AlCd2O6Ta (space group R3) by DD-r2SCANH with spin-orbit coupling -> Eg^dir − Eg (DD-r2SCANH) 0.18 eV
Cd3MgSe4 (space group P-43m) by DD-r2SCANH with spin-orbit coupling -> Eg^dir − Eg (DD-r2SCANH) 0.00 eV
CuIn2VSe4 (space group C2) by DD-r2SCANH with spin-orbit coupling -> Eg^dir − Eg (DD-r2SCANH) 0.26 eV
La2O6W (space group Ccce) by DD-r2SCANH with spin-orbit coupling -> Eg^dir − Eg (DD-r2SCANH) 0.14 eV
tetragonal TlInSe2 (space group I4/mcm) by DD-r2SCANH with spin-orbit coupling -> Eg^dir − Eg (DD-r2SCANH) 0.00 eV
CF10O2P2 (space group R-3m) by DD-r2SCANH -> Eg^dir − Eg (DD-r2SCANH) 0.00 eV
TlSe-type thallium monosulfide by DD-r2SCANH with spin-orbit coupling -> Eg^dir − Eg (DD-r2SCANH) 0.36 eV
RbK3Cu12Se8 (space group R-3m) by DD-r2SCANH with spin-orbit coupling -> Eg^dir − Eg (DD-r2SCANH) 0.00 eV